Calculated properties

Compound	Symmetry	Method	Magnetic moment [Bohr magnetons per atom]
Fe₂Ca₃O₅Cl₂	I4/mmm, #139	hybrid DFT (HSE06)	0.83
CrWSi₄C₆	P3m1, #156	MS0	0.17